SrCu3Sn4O12 (space group Im-3) / harmonic phonons (r²SCAN+U, with PBEsol+U's Born charges) / r2SCAN+U frequency of the lowest zone-center optical mode (imaginary reported as negative) 117 cm⁻¹ / highest Γ-point phonon frequency without LO-TO splitting (r2SCAN+U) 682 cm⁻¹ / lowest vibrational frequency among modes that double the unit cell (r2SCAN with Hubbard U, negative for an unstable mode) 95 cm⁻¹ / largest imaginary phonon frequency (r2SCAN+U, reported as negative, 0 if none) 0 cm⁻¹ / highest r2SCAN+U phonon frequency 703 cm⁻¹ / average vibrational frequency from r2SCAN with a Hubbard U correction 350 cm⁻¹
La15Ni20BP20O10 (space group I4/m), no spin / DFT-r2SCAN / V/N 16.3 Å3/atom
MgPt2Ga2 (space group Pmmn), neutral Ga vacancy, Ga-rich / DFT-r2SCAN / E_f 1.54 eV
Te17Se12 (space group P1) / DFT-HSE06 / computed band-gap energy 0.74 eV
Te2SO7 (space group Pmn21) / HSE06+D3 / enthalpy of formation -1.17 eV/atom
VS5 (space group C2/c), no spin / r²SCAN+rVV10 / calculated density 3.00 g/cm^3 / E_coh 3.80 eV/atom / density of states at the Fermi level 0.26 per eV per atom
Ni2GaGe3 (space group C2221) / DFT-r2SCAN / net magnetization 0.00 μB/atom
AgGe3Te4 (space group Pm), (1 0 -1)-oriented surface / DFT-r2SCAN / surface energy σ 0.20 J/m^2
NiSbO4 (space group I41md) / DFT-r2SCAN / V/N 10.5 Å3/atom
bismuth silicon oxide (space group I23), copper substitutional on bismuth / r²SCAN, against HSE06's band edges / acceptor level above the VBM 0.95 eV / deepest defect transition level, from the nearer of the VBM and CBM 1.47 eV
ZrCo2B2 (space group I4/mmm), (116) surface, no spin / DFT-r2SCAN / work function Φ 4.13 eV
NbTe3 (space group Cmcm) / vdW-DF-cx / calculated density 7.68 g/cm^3 / signed distance to the hull of all other phases (positive above) -7 meV per atom / density of states at the Fermi level 0.46 per eV per atom
ReAl15C8 (space group P3m1) / DFT-r2SCAN (remark: the magnetic order is undecided) / net magnetization 0.04 μB/atom
LaC2BrO6 (space group C2/c) / r²SCAN+rVV10 / calculated density 3.90 g/cm^3 / signed distance to the hull of all other phases (positive above) 49 meV per atom / E_coh 5.69 eV/atom
MgAl10O16 (space group Cm), (0 1 0)-oriented surface / DFT-r2SCAN / surface energy σ 1.93 J/m^2
Ag16ScB15Se32 (space group I-4) / r²SCANh / calculated density 5.93 g/cm^3 / signed distance to the hull of all other phases (positive above) 68 meV per atom
RbCuTe2 (space group P4/nmm), (110) surface / r²SCAN+rVV10 / surface energy σ 0.40 J/m^2
MgZr4N5 (space group I4/m), interstitial oxygen / DFT-PBEsol / Eb of one added O atom 0.22 eV / ΔV on adding one O atom 11.3 Å3 / change in total magnetic moment of the cell on adding one O atom 0.00 μ_B
Si2Se (space group Cmcm) / DFT-HSE06 / computed min. direct gap 0.50 eV / computed SOC-corrected band gap 0.50 eV
VCrIr2 (space group P4/mmm) / DFT-r2SCAN / incompressibility 266 GPa
Ti4CuGa5 (space group P4/m) / DFT-r2SCAN / shear modulus 71 GPa / Young's modulus (Y) 180 GPa
Ca5In2Sb6 (space group Pbam) / r²SCAN+rVV10 / calculated density 4.91 g/cm^3 / signed distance to the hull of all other phases (positive above) -22 meV per atom / E_coh 3.48 eV/atom [experiment: density 4.87 g/cm³ (orthorhombic, calculated from X-ray cell)]
Rh2CdGe (space group Fm-3m) / DFT-r2SCAN / shear modulus 8 GPa / Young's modulus (Y) 24 GPa
Ge11CN16 (space group Pm) / r²SCANh / net magnetization 0.00 μB/atom